DFT results

According to rev-vdW-DF2, the reaction MoBr2* → MoBr* + Br* on Si-terminated hexagonal MoSi2(10-11) has a breaking Mo-Br bond distance at the TS of 2.59 Å, a transition-state imaginary-mode wavenumber with immobile slab atoms, sign dropped of 7 cm⁻¹, a q_ads(TS), net Bader charge of -0.21 e and a zero-point energy correction to the forward activation energy of -0.01 eV.